Task: estimate the PBEsol result for the (100) surface of BaSr2RhO5 (Immm) (7.6 Å film).
Answer: total magnetic moment per atom 0.1 μ_B/atom

Task: estimate the GAM result for the (010) surface of Rh3Co7 (Amm2) (12.8 Å film).
Answer: total magnetic moment per atom 1.6 μ_B/atom

Q: What does PBEsol give for a (1 1 0)-oriented surface of VTiO3 (P2_1/m) (9.8 Å film)?
A: The total magnetic moment per atom is 0.2 μ_B/atom.

Task: estimate the r2SCAN result for IrFe4 (I4/m).
Answer: total magnetic moment per atom 2.3 μ_B/atom

Task: estimate the LDA result for a (11-20)-oriented surface of VCrTlI6 (P312) (14.2 Å film).
Answer: total magnetic moment per atom 0.7 μ_B/atom

Task: estimate the PBEsol result for a (11-20)-oriented surface of CuAg2Co (R3m) (5.4 Å film).
Answer: total magnetic moment per atom 0.4 μ_B/atom

Task: estimate the r2SCAN result for D019 Co3Ti (remark: doubtful).
Answer: total magnetic moment per atom 0.8 μ_B/atom

Q: What does HSE06 give for a slab cut parallel to the (001) plane of CoIr3Ru (about 10 Å thick (on the ordered crystal's own axes), with Ni for the outermost Ir)?
A: The total magnetic moment per atom is 1.1 μ_B/atom.

Q: What does PBEsol give for a (1 1 0)-oriented surface of ZnAgGd2 (P4/mmm) (5.1 Å film)?
A: The total magnetic moment per atom is 3.7 μ_B/atom.

Task: estimate the r2SCAN result for CsRbRuCl4Br2 (I-4m2).
Answer: total magnetic moment per atom 0.2 μ_B/atom

Task: estimate the PBEsol result for a (10-10) film of RbVBr3 (about 13 Å thick, with K for the outermost Rb).
Answer: total magnetic moment per atom 0.6 μ_B/atom

Task: estimate the v2-sregTM result for the (110) surface of CoPt4Pd (P4/mmm) (7.7 Å film).
Answer: total magnetic moment per atom 0.5 μ_B/atom